| Compound | Space group | System | Method | Remark | Result |
|---|---|---|---|---|---|
| tetragonal Cu4SrAs2 | No. 136 | neutral interstitial arsenic, 28-atom cell | r²SCAN | - | electronic DOS in a window of about ±0.4 eV centered on the Fermi energy 0.262 states/eV per atom |
| BeZnHg3Te5 | Pm | - | PET-OMAD-S (machine-learned potential) | - | Γ-point frequency of the computational cell's topmost phonon branch 462.6 1/cm; enthalpy of mixing ΔH_mix from the R3m end members BeZn4Te5 and BeHg4Te5 5.411 meV per atom |
| orthorhombic Ga2Mg5Ca | No. 71 | - | r²SCAN | - | E_f -0.21 eV atom⁻¹ |
| monoclinic VAg2BaSe2S2 | No. 5 | - | AM05 | doubtful: it includes the strain energy of another functional's geometry | enthalpy of mixing ΔH_mix from the I222 end members BaAg2VS4 and BaAg2VSe4 4.811 meV per atom |
| Mn3WO6 | R3 | Fe substituting for Mn (site 2 of 3), 1 in 12 | TASK | - | net spin magnetization integrated over the cell 19 μ_B; highest spin moment of any atom 4.561 μ_B |
| orthorhombic Zn3CdSe4 | No. 25 | neutral selenium vacancy defect (next to 1 Cd and 3 Zn), 32-atom cell, from the pure elements | r2SCAN+rVV10 | - | ΔEf 3.44 eV |
| rhombohedral Mo2S3Se | No. 160 | neutral molybdenum vacancy defect (site 4 of 4), 36-atom cell | r2SCAN+D3(BJ) | - | mean radial displacement of the defect's first coordination shell (positive outward) -0.008 Å; largest atomic shift in the host crystal 0.220 Å |
| monoclinic Al2GaInO6(001) surface | No. 15 | 5.2 Å film | r2SCAN+D3(BJ) | - | IP 6.94 eV |